- cyclic C(C(C)(CH₃))CHCC(C)CHCH adsorbed on Ru(101̄1): r2SCAN+rVV10//rev-vdW-DF2 (remark: the same calculation in rev-vdW-DF2 missed its lab check) formation energy relative to CH₄(g) and H₂(g) 9.62 eV
- AlN, Ti_{Al}–Hᵢ complex, energetically preferred configuration in each charge state: HSE (remark: the pair may not be bound; not checked against measurements) relaxation volume (charge state +2, electron reservoir at the VBM) 5.8 Å^3, ΔV_rel (q = +2, E_F = E_C) 19.8 Å^3, linear strain dependence of the formation energy under in-plane biaxial tension on (001), defect charge +2, Fermi level pinned at the valence band edge 72 meV/%, lowest slope of formation energy vs. tensile strain among defect orientations, uniaxial stress along [100], charge +2, Fermi level at the valence band maximum -3 meV/%, strain coefficient of the formation energy (tension positive) for uniaxial loading along [100] with free lateral relaxation, most positive over orientations, charge +2, Fermi level at E_V 44 meV/%
- ZrBi (Cmcm), r2SCAN structure, axes a < b < c: r²SCAN ρ₀λ product along a (constant mean free path approximation) 31.7 ×10⁻¹⁶ Ω m², ρ₀λ product along b (constant mean free path approximation) 39.5 ×10⁻¹⁶ Ω m², ρ₀λ product along c (constant mean free path approximation) 25.0 ×10⁻¹⁶ Ω m², ρλ (constant λ, from direction-averaged σ) 31.0 ×10⁻¹⁶ Ω m²
- CCN/NiAl(110) with mixed Al/Ni termination: rev-vdW-DF2 shortest C-Ni distance (adsorbate C, surface Ni) 1.97 Å, shortest C-Al distance (adsorbate C, surface Al) 2.13 Å, C–C bond length in the adsorbate 1.41 Å, d_C–N of the adsorbed species 1.18 Å